MACE-MPA-0 (machine-learned potential) run on Ni3AgSn2Sb (space group Cm) (remark: without LO-TO splitting) finished: maximum zone-center phonon frequency (no LO-TO splitting) = 220 1/cm